[DFT-r2SCAN] Sn2SrTi3O9 (space group Cmmm), at 4 GPa: length of lattice vector a = 5.511 Å, unit cell dimension b = 16.57 Å, unit-cell edge length c = 3.889 Å, ρ = 5.728 g/cm³, average nearest-neighbor distance ⟨dNN⟩ = 2.055 Å, mean bond length between the Sn site and its 12 nearest neighbours = 2.765 Å